DFT results

Calculations on a Va(Se)× center in Cu3Se2 (copper selenide) (Cm) (30-atom simulation cell) with r2SCAN (remark: doubtful) yield a near-Fermi-level density of states (DOS, window half-width ≈ 0.4 eV) of 0.436 states/eV per atom. Calculations on a Va(Fe)× center in MnP-type FeP (32-atom simulation cell) with r2SCAN yield a near-Fermi-level density of states (DOS, window half-width ≈ 0.4 eV) of 0.201 states/eV per atom, a spin polarization ratio near the Fermi energy of 19.52 %, a net spin magnetic moment per cell of 1.578 Bohr magnetons and a maximum site-projected spin moment of 1.127 Bohr magnetons. Calculations on Nb2W2Se5Te3 (P3m1) with TPSS yield a near-Fermi-level density of states (DOS, window half-width ≈ 0.4 eV) of 0.437 states/eV per atom. Calculations on a C(N) center in TiMoN2 (titanium molybdenum nitride) (P-6m2) (25% C-doped, under +0.8% (0001) epitaxial strain) with revPBE yield a near-Fermi-level density of states (DOS, window half-width ≈ 0.4 eV) of 0.455 states/eV per atom. Calculations on a neutral Ta-on-W antisite in TaWN2 (Imm2) (32-atom cell) with PBE yield a near-Fermi-level density of states (DOS, window half-width ≈ 0.4 eV) of 0.350 states/eV per atom. Calculations on Au substituting for Ru in RuAl (P4/mmm) (under +3% of biaxial strain in the (001) plane, 1 in 16) with LDA yield a near-Fermi-level density of states (DOS, window half-width ≈ 0.4 eV) of 0.668 states/eV per atom. With PBE, we obtain for a Va(N)× center (site 1 of 3) in HfTi4N5 (hafnium titanium nitride) (R-3m) (40-atom simulation cell) a near-Fermi-level density of states (DOS, window half-width ≈ 0.4 eV) of 0.407 states/eV per atom. With PBEsol, we obtain for a Va(Sb)× center in SbAs4 (C2/m) (30-atom simulation cell) a near-Fermi-level density of states (DOS, window half-width ≈ 0.4 eV) of 0.245 states/eV per atom. With AM05, we obtain for Ag substituting for Cu in CuAlSiSe4 (C2) (1 in 6) (remark: doubtful) a near-Fermi-level density of states (DOS, window half-width ≈ 0.4 eV) of 0.290 states/eV per atom. With GFN1-xTB (tight binding), we obtain for a neutral C-on-Si antisite (next to 2 Ge and 2 Si) in Si2CGe (Pmm2) (32-atom cell) a near-Fermi-level density of states (DOS, window half-width ≈ 0.4 eV) of 0.104 states/eV per atom. With PBE, we obtain for an Al(Ni)× center in intermetallic NiAl5 (Cmmm) (36-atom simulation cell) a near-Fermi-level density of states (DOS, window half-width ≈ 0.4 eV) of 0.432 states/eV per atom. Calculations on intermetallic Pt2Ag2MgPb (Imm2) with PBE yield a near-Fermi-level density of states (DOS, window half-width ≈ 0.4 eV) of 0.371 states/eV per atom. With r²SCAN+D3(BJ), we obtain for Ga2NAs (Pmc21) a near-Fermi-level density of states (DOS, window half-width ≈ 0.4 eV) of 0.034 states/eV per atom. With PBE, we obtain for a neutral H interstitial in W (Im-3m) (32-atom cell) a near-Fermi-level density of states (DOS, window half-width ≈ 0.4 eV) of 0.507 states/eV per atom. Calculations on a Li(Zn) center in β′-CuZn (doped with 12.5% lithium) with PBEsol (remark: doubtful: the k-mesh, or the interpolation on it, may be too coarse) yield a near-Fermi-level density of states (DOS, window half-width ≈ 0.4 eV) of 0.277 states/eV per atom. Calculations on a Ga(Sn) center in zinc-blende SnGe (on 1 of 16 sublattice sites) with PBEsol (remark: doubtful) yield a near-Fermi-level density of states (DOS, window half-width ≈ 0.4 eV) of 0.118 states/eV per atom.